First-principles data

Task: estimate the scalar-relativistic r2SCAN result for the isolated neutral Br–Pb diatomic system (in the lowest electronic state located).
Answer: HOMO energy at 0.8 Å -2.50 eV, HOMO energy at 0.9 Å -2.38 eV, HOMO energy at 1 Å -2.41 eV, HOMO energy at 1.1 Å -2.51 eV, HOMO energy at 1.2 Å -2.63 eV and HOMO energy at 1.3 Å -2.73 eV

Task: estimate the rev-vdW-DF2 result for the reaction CHCHCHC(C)CH* → CHCHCH* + CHCC* on Ni-terminated δ-Ni2Si(100) (axes b < a < c) (remark: this method missed its lab check).
Answer: forward activation barrier from the adsorbed reactant 1.52 eV

Q: What does optB88-vdW//rev-vdW-DF2 give for the elementary step CH₃N* → CH₂N* + H* on the Si-terminated (011) surface of PtSi (axes b < a < c) (remark: not checked against measurements; the surface itself rearranges)?
A: The ΔE_rxn (species adsorbed separately) is -0.34 eV.

Q: What does LDA give for polar orthorhombic (Pca21) HfO2 with Nd on 6.25% of the cation sites and compensating vacancies on 1.56% of the O sites ((111) film at +2% biaxial strain, one quasi-random Hf30Nd2O63 cell) (remark: not checked against measurements)?
A: The a is 5.245 Å, the lattice parameter b is 5.043 Å and the unit-cell parameter c is 5.068 Å.

Task: estimate the PBE0-D3(BJ)//ωB97X-D3(BJ) result for the gas-phase dissociative electron attachment e⁻ + tBuI → CH3CICH3 + CH3⁻ (parent molecule: tert-butyl iodide) (remark: not checked against measurements).
Answer: thermochemical threshold at 0 K 3.61 eV

Q: What does DD-PBE0 on r2SCAN geometries give for interstitial Na in amorphous Al₂SiO₅ (in charge state +1, EF = (E_VBM + E_CBM)/2, averaged over the most favourable site per cell) (remark: not checked against measurements; a learned potential made the glass)?
A: The dissolution energy with respect to a free Na atom is -3.85 eV.

Task: estimate the rev-vdW-DF2 result for a 4-atom aluminum nucleus on the clean α-Al₂O₃(0001) surface (most stable configuration found, no reaction with the surface) (remark: the same calculation in r2SCAN+rVV10 missed its lab check).
Answer: island binding energy per atom with respect to well-separated adatoms (> 0 if bound) 0.30 eV, dissociation energy for loss of one atom as an isolated adatom 0.65 eV, E_form per atom (vs. bulk metal) 0.42 eV, mean adsorption energy per atom relative to free atoms (positive = exothermic) 2.93 eV and E_frag (2 + 2 atoms, fragments adsorbed) 1.25 eV

Q: What does PBEsol give for the band of the rock of NH2 bonded to Si (mixed with the rock of CH3 bonded to Si; 2 modes per cell) at the reacting site after the step N-H* + SiMe3(NMe2) → N-SiMe3* + HNMe2 on Si(100)-(2×1) surface made up of H–Si–Si–NH₂ dimers with all NH₂ groups on one side of the row (cell covering 1.2 square nanometres) (remark: not checked against measurements; the product may have lower forms)?
A: The IR intensity per cell with the field normal to the surface is 1.6 km/mol.

Task: estimate the harmonic transition-state theory on optB88-vdW//rev-vdW-DF2 result for C–C bond cleavage in C2* to give 2 C* on Co(0001) (remark: the same calculation in rev-vdW-DF2 missed its lab check on barriers).
Answer: lg(k_fwd/s⁻¹) at 200 °C -2.4, lg(k_fwd/s⁻¹) at 300 °C 0.3, lg(k_fwd/s⁻¹) at 400 °C 2.2 and log₁₀(k_−1/s⁻¹), reverse step, per site with θ = 1 for each reacting adsorbate, T = 300 °C 3.1

Task: estimate the HSE06 on r2SCAN+rVV10 geometries result for wurtzite GaN co-doped with Li (2.08% of cation sites) and Zr (4.17% of cation sites) (zero external stress, single Ga₄₅Zr₂LiN₄₈ SQS cell, concerted ferroelectric switching via layered hexagonal geometry) (remark: not checked against measurements).
Answer: polarization switching barrier 411.4 meV per formula unit

Q: What does DD-PBE0 give for interstitial O in amorphous In-Zn oxide (In:Zn = 1:2) (mean over sites) (remark: a learned potential made the glass; not checked against measurements, and a related check on crystals missed)?
A: The E_CBM - E(0/-2) is 0.96 eV and the E(0/-2) - E_VBM is 1.78 eV.

Task: estimate the r2SCAN+rVV10 result for a single NH₃ molecule on pristine free-standing 2D SiO₂ (hexagonal bilayer) (at the transition state for permeation).
Answer: longest N-H bond length in the molecule 1.009 Å, in-plane dilation Δr of the opening, as the mean displacement of the closest atoms away from the guest 0.06 Å, maximum displacement of the membrane atoms 0.22 Å, energy penalty for distortion of the host sheet 0.29 eV and net spin magnetic moment μs 0.00 μB